Computed values

Task: estimate the HSE result for interstitial O (O_i) in polar orthorhombic HfO2 (space group #29) (total magnetic moment 1 μB for q = -1 and 0 μB for q = -2) (remark: one charge is never the lowest (negative U)).
Answer: (-/2-) double acceptor level above the valence band 1.85 eV and (-/2-) double acceptor level below the conduction band 4.24 eV

Task: estimate the HSE result for the Fe–Be complex (Fe_Ga–Be_Ga) in Ga1 N1 (charge 0, spin 3, about C1 symmetry, nucleus: Ga with 4 N at 1.93 to 1.95 Å, 5.52 Å from the atom with the most spin) (remark: a state with opposed spins is lower; not HSE06's ground state).
Answer: CQ(⁶⁹Ga) 14.3 MHz, EFG asymmetry (Vxx − Vyy)/Vzz 0.21, net spin within the atom's Voronoi cell -0.005 electrons, site-projected net spin of s character (PAW sphere) -0.005 electrons, PAW-sphere p spin population of the atom -0.011 electrons and integrated d spin density inside the atomic PAW sphere 0.009 electrons

Q: What does r2SCAN on HSE06 geometries give for C on Si's site next to O on C's site in 4H-SiC (space group P63mc) (4H polytype, charge +1, spin 1/2, on the hexagonal site of C and the quasi-cubic site of Si, about Cs symmetry, nucleus: Si with 4 C at 1.87 to 1.93 Å, 3.04 Å from the atom with the most spin, mean of 2 alike)?
A: The net spin within the atom's Voronoi cell is 0.018 electrons.

Task: estimate the HSE result for a Sr dopant on an Al site (Sr_Al) in normal spinel MgAl2O4 (μi = μi(pure element) for every species) (remark: a lower state may be missing; not checked against measurements).
Answer: defect formation energy E^f for a mid-gap Fermi level 4.60 eV, ground-state defect charge for EF − EV = Eg/2 -1 e, E_f(q = +1, EF = E_VBM) 6.65 eV, E_f(q = 0, EF = E_VBM) 7.17 eV and E_f(q = -1, EF = E_VBM) 8.19 eV

Q: What does rev-vdW-DF2 give for Ir(hfacac)(CO)2 adsorbed on Ir(100) (hfac: hexafluoroacetylacetonate)?
A: The change in zero-point energy upon adsorption is -0.09 eV, the q_ads (Bader) is -0.61 e, the ΔWF on adsorption, 1.86 nm² per adsorbate is 0.16 eV and the harmonic ν_max of the adsorbate is 3003 cm⁻¹.

Task: estimate the r2SCAN ΔSCF on r2SCAN+rVV10 geometries result for an O atom (bonded to H and C) of intact adsorbed acetylacetone (enol) on clean Si0.5Ge0.5(100)-p(2×2) with buckled dimers (surface coverage 0.82 nm⁻²) (remark: not checked against measurements; one random arrangement of the alloy).
Answer: O 1s XPS binding-energy shift w.r.t. O bonded to H and C in gas-phase 2,4-pentanedione (Hacac) -1.68 eV, initial-state part of the O 1s shift (relative to O bonded to H and C in gaseous Hacac) 0.22 eV and final-state (screening) part of the O 1s shift (relative to O bonded to H and C in gaseous Hacac) -1.90 eV

Task: estimate the LAK on r2SCAN geometries result for an In atom (neighbours O at 2.14, 2.15, 2.16 and 2.26 Å; H at 1.79 Å; nearest metal Zn at 3.04 Å; 1.79 Å from the defect) at an O vacancy holding one H (charge +1; as H on metal; the missing O was bonded to 4 In; nearest metals In at 2.0 Å, In at 2.4 Å, In at 2.4 Å, In at 2.9 Å and In at 3.4 Å) in amorphous oxide of In and Zn in the atomic ratio 5:1 (remark: such values missed their lab check, which had only other elements; a learned potential made the glass).
Answer: C_Q (e²qQ/h) of ¹¹⁵In -317 MHz and electric-field-gradient (EFG) asymmetry η 0.66

Task: estimate the harmonic transition-state theory on rev-vdW-DF2 result for the reaction CH3N(CH2)CH2* → CH3NCH2* + CH2* on Al/Cu-terminated θ-CuAl2(101) (remark: this method missed its lab check on barriers).
Answer: 200 °C forward rate constant, log10(k/s⁻¹) 2.3, 300 °C forward rate constant, log10(k/s⁻¹) 4.3, 400 °C forward rate constant, log10(k/s⁻¹) 5.8 and log10(k_rev/s⁻¹) at 300 °C, per site at unit coverages 0.5

Q: What does harmonic transition-state theory on RPBE//rev-vdW-DF2 give for the reaction Al(acac)Cl* → AlCl* + acac* on Al/Cu-terminated η2-CuAl(001) (axes b < c < a) (acac: acetylacetonate)?
A: The 200 °C forward rate constant, log10(k/s⁻¹) is 2.1, the 300 °C forward rate constant, log10(k/s⁻¹) is 4.5, the 400 °C forward rate constant, log10(k/s⁻¹) is 6.1 and the log10(k_rev/s⁻¹) at 300 °C, per site at unit coverages is 9.4.

Task: estimate the HSE result for a Mg dopant on an In site (Mg_In) in bixbyite In2O3 (space group #206) (on In bonded to 6 O at 2.19 Å on average, magnetization 2 μB per cell at charge +1 and 1 μB per cell at charge 0) (remark: the same atoms are lower as another defect; the host itself traps this carrier about as well).
Answer: (+/0) donor level above the valence band 0.36 eV and donor ionization energy (+/0) 2.25 eV

Q: What does GGA-PBEsol give for the band of the Si-O stretch of OH bonded to Si (mixed with the motion of the slab's own bonds; bend of OH bonded to Si; 7 modes per cell) at the reacting site before the step Hf-O-H* + ZrCl4 → Hf-O-ZrCl3* + HCl (earlier: HfCl4 binds at O-H and loses Cl as HCl, then H2O replaces the grafted group's Cl with OH, releasing HCl (three times)) on hydroxylated (101) face of α-cristobalite SiO2 with 4.9 OH nm⁻² present as single silanols (cell area 1.6 nm²) (remark: such values missed their lab check in r2SCAN+rVV10)?
A: The intensity-weighted mean harmonic frequency is 926 cm⁻¹.

Task: estimate the rev-vdW-DF2//r2SCAN+rVV10 result for the reaction Cu(CF3COO)* + Cl* → Cu vacancy + CuCl(CF3COO)(g) at a top Cu atom (originally bonded to 4 Cl) on CuCl2 (001) (1.67 nm² surface cell) (remark: not checked against measurements; a lower magnetic state may exist; its electronic state is in doubt).
Answer: energy to desorb the etch product 2.34 eV

Q: What does transition-state theory with Eckart tunneling on ωB97M-V//ωB97X-D3(BJ) give for Cu(iPr-amd) + NH2 → Cu(CH3CH(CH3)NC(CH2)NCH(CH3)CH3) + NH3 (gas-phase abstraction) (iPr-amd: N,N'-diisopropylacetamidinate) (remark: not checked against measurements; overstated, as the saddle lies below the reactants; the pair may be trapped as a complex)?
A: The decadic logarithm of the reaction rate constant in cm³ per molecule per second at 100 °C in the high-pressure limit is -14.9, the decadic logarithm of the reaction rate constant in cm³ per molecule per second at 200 °C in the high-pressure limit is -14.9, the decadic logarithm of the reaction rate constant in cm³ per molecule per second at 300 °C in the high-pressure limit is -14.8 and the decadic logarithm of the reaction rate constant in cm³ per molecule per second at 400 °C in the high-pressure limit is -14.7.

Q: What does r2SCAN+rVV10 give for wurtzite GaN co-doped with Zn (8.33% of cation sites) and Ge (8.33% of cation sites) (fully relaxed, one Ga40Zn4Ge4N48 SQS, uniform switching through the layered hexagonal (P6_3/mmc) structure) (remark: not checked against measurements)?
A: The ΔEsw (switching barrier) is 455.0 meV per formula unit, the energy of the switched state referenced to the as-built state, dopants staying on the same sites is 0.9 meV per formula unit and the half the switched polarization along c is 134.2 μC/cm².

Task: estimate the r²SCAN result for a Ga atom (bonded to 5 O; to 4 O without the defect; 3.98 Å from the defect) at interstitial H (charge -1; as H on metal; nearest metals Ga at 1.6 Å, Ga at 1.8 Å, Ga at 2.8 Å, Ga at 2.8 Å and Ga at 3.0 Å) in Ga2O3 in the amorphous state (remark: such values missed their lab check; a learned potential made the glass; usually not the lowest form at this charge; includes a lasting rearrangement of the glass).
Answer: nuclear quadrupole coupling constant C_Q of ⁷¹Ga -15.8 MHz and electric-field-gradient (EFG) asymmetry η 0.42

Task: estimate the r2SCAN+rVV10 result for the reaction Ga* + 3 F* + 2 HBr(g) → Ga vacancy + GaFBr2(g) + 2 HF(g) at a top Ga atom (originally bonded to 5 F) on five-coordinate site of GaF3(01-12) (2.01 nm² surface cell) (remark: this method missed its lab check on which materials etch).
Answer: overall reaction energy per removed atom 3.67 eV

Task: estimate the r²SCAN result for an O atom (bonded to 1 In, 1 Ga and 2 Zn at 1.84 to 2.22 Å) in amorphous mixed oxide of indium, gallium and zinc in the atomic proportions 2:1:3 (melt-quench model no. 6, without defects) (remark: such values missed their lab check; a learned potential made the glass).
Answer: ¹⁷O QCC (C_Q) -2.44 MHz and electric-field-gradient (EFG) asymmetry η 0.60

Task: estimate the r²SCAN result for a Zn atom (bonded to 4 O; 3.37 Å from the defect) at an O vacancy with two H 3.4 and 5.8 Å away (charge +2; as one H on metal and a hydroxyl; the missing O was bonded to 2 Ga and 1 Zn; the metals nearest to the vacant site are Ga at 1.7 Å, Ga at 2.0 Å, Zn at 2.2 Å, Ga at 3.3 Å and Zn at 3.4 Å) in amorphous oxide of Ga and Zn in the atomic ratio 2:1 (remark: such values missed their lab check; a learned potential made the glass; includes a lasting rearrangement of the glass).
Answer: ⁶⁷Zn quadrupolar coupling constant C_Q -24.3 MHz and electric-field-gradient (EFG) asymmetry η 0.41

Task: estimate the LAK on r2SCAN geometries result for a hydroxyl's O at interstitial H (charge -1; with two electrons trapped on metals) in amorphous oxide of In and Zn in the atomic ratio 1:1 (remark: such values missed their lab check; a learned potential made the glass; most sites may ionize in a larger cell; some sites aren't minima in HSE06; most sites include a lasting rearrangement of the glass; most sites are probably less stable than at charge +1).
Answer: absolute value of C_Q(¹⁷O), averaged over 30 sites 5.46 MHz, ¹⁷O C_Q magnitude (min of 30 sites) 2.93 MHz, max abs(C_Q) of ¹⁷O over 30 sites 6.85 MHz, 1σ variation over 30 sites in the unsigned ¹⁷O NMR quadrupolar coupling C_Q 1.14 MHz, average of abs(C_Q) for oxygen-17 over the 4 sites where it is bound to 2 In 6.10 MHz and mean magnitude of the ¹⁷O quadrupolar coupling constant C_Q over the 8 sites coordinated by 2 In and 1 Zn 4.99 MHz

Task: estimate the RPBE//r2SCAN+rVV10 result for the reaction O-H* + O-SiH(NMe2)2* → (O)2SiH(NMe2)* + HNMe2 (later ligand exchange; following O-H* + SiH(NMe2)3 → O-SiH(NMe2)2* + HNMe2; the grafted Si is bonded to one O of the surface) on (0001)-oriented α-Al2O3 with a hydroxylated surface, 15.3 bridge-bonded OH per nm² (1.37 nm² surface cell) (remark: not checked against measurements; other bonds change too; the by-product is still bonded).
Answer: surface reaction energy excluding product desorption 0.40 eV and energy of desorption of the gaseous product -0.69 eV

Task: estimate the rev-vdW-DF2 result for the band of the Ge-H stretch of GeH3 bonded to Si (the higher in wavenumber of 2 such; one mode per cell) at the reacting site after the step GeH4(g) → GeH3* + H* (at the two atoms of one dimer (bare Si and bare Sn)) on clean Si(001)-2×1 (2.4 nm² cell) (remark: the product may have lower forms).
Answer: average bond length for the stretching mode 1.541 angstrom

Task: estimate the harmonic transition-state theory on RPBE//rev-vdW-DF2 result for *CH3NNH → *CH3NN + *H over Pt(111).
Answer: 200 °C forward rate constant, log10(k/s⁻¹) 6.7, 300 °C forward rate constant, log10(k/s⁻¹) 7.7, 400 °C forward rate constant, log10(k/s⁻¹) 8.5, log10(k_rev/s⁻¹) at 300 °C, per site at unit coverages 3.5 and log10 of the reactive sticking coefficient at 300 °C -4.9

Task: estimate the r2SCAN+rVV10//rev-vdW-DF2 result for the reaction Ni(CH2CHCH2)(Cp)* → Ni(CH2CHCH)(Cp)* + H* on Ni/Si-terminated NiSi(111) precovered with 7.8 Ni per nm² (surface cell area 1.16 nm²) (remark: the same calculation in rev-vdW-DF2 missed its lab check on clean surfaces' barriers; the barrier may be far too high, as the path may not begin at the reactant's lowest pose; the clean surface was searched harder than the layer; it binds differently on the clean surface).
Answer: difference in gas-referenced transition-state energy between the covered and clean surfaces (covered − clean) -2.28 eV

Q: What does LC-ωPBE-D3(BJ)/SMD//B3LYP-D4 with no outer waters give for the aqueous equilibrium [Mn(H2PO4)(H2O)5]⁺ + H2PO4⁻ ⇌ [Mn(H2PO4)2(H2O)4] + H2O (ligand, in any protonation state: phosphate) (remark: the same calculation in ωB97M-V/SMD missed its lab check; the method's mean absolute error on like measurements is 10.4 log units)?
A: The base-10 logarithm of the binding constant K at 25 °C is 7.1.

Q: What does LC-ωPBE-D3(BJ)/SMD//B3LYP-D4 give for the aqueous cleavage of the Si-O bond of SiF3-OSi(OH)3 (a cluster model of SiO2) by OH⁻ (1 further explicit water, etchant at 1 mol/L, associative path) (remark: this method missed its lab check; the change with temperature is unreliable; with so few waters the barrier may be far off)?
A: The log10 of the reaction rate per bond in 1/s from the Eyring equation at 80 °C with 1 M etchant is -0.2.

Q: What does r²SCAN give for InGaZnO4 (R3m) with Br on 2.78% of the O sites (1.4×10²¹ cm⁻³) (crystal with Ga and Zn in separate layers, periodic array of neutral dopants, site beside 1 Ga and 3 Zn, at the undoped r2SCAN lattice, a competing form, moved to the site beside 1 Zn and 3 In, site symmetry m) (remark: not checked against measurements)?
A: The energy relative to the preferred form with site symmetry m is 0.64 eV, the mean Br nearest-neighbour bond length is 2.526 angstrom, the length of the shortest bond to bromine is 2.271 angstrom, the longest first-neighbour distance around the bromine atom is 2.616 angstrom and the off-site displacement of the bromine atom is 0.27 angstrom.

Q: What does r2SCAN ΔSCF on r2SCAN+rVV10 geometries give for an N atom (in C9H17HfN2; bonded to 2 C and Hf, and to Al of the surface; one of 2 alike) of reacted HfCp(NMe2)3 (split into C9H17HfN2 (on Al and N) and C2H6N (on Al)) on AlN(10-10) (clean surface) (surface coverage 0.59 nm⁻²) (remark: not checked against measurements; other products may be lower)?
A: The nitrogen 1s core-electron binding-energy shift relative to N bonded to 2 C and Hf in gaseous HfCp(NMe2)3, averaged over 3 such atoms is 0.86 eV, the ΔEIS(N 1s) relative to N bonded to 2 C and Hf in gaseous HfCp(NMe2)3, averaged over 3 such atoms is 1.84 eV and the ΔEFS(N 1s) relative to N bonded to 2 C and Hf in gaseous HfCp(NMe2)3, mean over 3 such atoms is -0.98 eV.

Task: estimate the LAK on r2SCAN geometries result for an O atom (bonded to 1 In and 2 Ga; 3.13 Å from the defect) at an O vacancy holding one H (charge +1; as H on metal; the missing O was bonded to 2 In and 1 Ga; nearest metals Ga at 1.9 Å, In at 2.1 Å, In at 2.4 Å, Ga at 3.0 Å and In at 3.1 Å) in amorphous oxide of In and Ga in the atomic ratio 2:1 (remark: such values missed their lab check; a learned potential made the glass).
Answer: ¹⁷O QCC (C_Q) 4.96 MHz

Task: estimate the RPBE//rev-vdW-DF2 result for CH3 on CoSi2(111), Si termination, precovered with 3.4 (EtCp) per nm² (surface cell area 1.49 nm²) (remark: the same calculation in rev-vdW-DF2 missed its lab check on clean surfaces; the layer has a lower arrangement that the search missed).
Answer: adsorption energy, with more negative values meaning stronger binding -1.65 eV

Task: estimate the ωB97M-V/SMD//B3LYP-D4 with 12 explicit outer waters result for aqueous [TaO(C2H4NO2)2(OH)2]⁻ (pentagonal bipyramidal, singlet, ligand bound by 2 amine N and 2 carboxyl O; ligand, in any protonation state: glycinate).
Answer: total IAO charge of the explicit outer hydration shell -0.45 e

Q: What does DD-PBE0 on HSE06 geometries give for Li on Mg's site next to Ti on Mg's site in MgO (space group Fm-3m) (charge 0, spin 1/2, about Cs symmetry, nucleus: O with 1 Ti at 2.09 Å and 5 Mg at 2.12 to 2.13 Å, 2.09 Å from the atom with the most spin, mean of 2 alike)?
A: The ¹⁷O isotropic hyperfine coupling constant is 0.65 MHz, the A_dip(¹⁷O) (A∥ = A_iso + 2A_dip) is -3.85 MHz, the quadrupolar coupling constant χ of oxygen-17 is 0.79 MHz and the net spin within the atom's Voronoi cell is 0.026 electrons.

Task: estimate the HSE result for the Sn–Ag complex (Sn_Zn–Ag_Zn) in O1 Zn1 (charge +2, spin 1/2, about C1 symmetry, nucleus: Zn with 4 O at 1.94 to 2.00 Å, 3.05 Å from the atom with the most spin) (remark: the isotropic part lacks core polarization).
Answer: principal component of A(⁶⁷Zn) with the smallest absolute value -7.71 MHz, ⁶⁷Zn principal hyperfine coupling constant (intermediate in magnitude) -8.47 MHz and principal component of A(⁶⁷Zn) with the largest absolute value -12.1 MHz